First-principles data

- bare, unpassivated amorphous Al₂O₃, surface Al atom (bonded to 3 O, and to C of the adsorbate; 0.1 Å below the adsorbate-free surface's top heavy atom) beside intact adsorbed GaMe3, coverage 0.90 per nm²: PBEsol ΔSCF on r2SCAN+rVV10 geometries (remark: its lab check passed, but had no case like this; one small patch, and a learned potential made the glass; partly dissociated, with a bond stretched by over 18%; at best metastable, as a reacted form is lower) XPS chemical shift of Al 2p3/2 from the substrate component -0.66 eV
- AlN(10-10), with one F on each top Al and one H on each top N, surface Al atom (bonded to 3 N, and to Cl of the adsorbate; 1.5 Å below the adsorbate-free surface's top heavy atom) beside reacted BCl3 (split into BCl2F (with F from the slab, with no bond to the surface) and Cl (on Al)), coverage 1.08 per nm²: HSE06 ΔSCF on r2SCAN+rVV10 geometries (remark: its lab check passed, but had no case like this; other products may be lower) XPS chemical shift of Al 2p3/2 from the substrate component 0.31 eV
- (2×1)-reconstructed Si(100) surface with each dimer atom capped by one Cl, Al atom (in AlCl2; bonded to 2 Cl, and to Cl of the surface) of reacted AlMeCl2 (split into AlCl3 (with Cl from the slab, with no bond to the surface) and CH3 (on Si)), coverage 0.85 per nm²: PBEsol ΔSCF on r2SCAN+rVV10 geometries (remark: not checked against measurements; other products may be lower) core-level Al 2p3/2 binding-energy shift (relative to Al bonded to C and 2 Cl in gaseous AlMeCl2) -0.60 eV
- amorphous HfO2 with 6.7 F per nm², Al atom (bonded to 3 C, and to O of the surface) of intact adsorbed AlMe3, coverage 0.84 per nm²: PBEsol ΔSCF on r2SCAN+rVV10 geometries (remark: not checked against measurements; one small patch, and a learned potential made the glass; the surface is metastable, as it has a lower form) Al 2p3/2 core-level shift vs. Al bonded to 3 C in gas-phase Al(CH3)3 -1.16 eV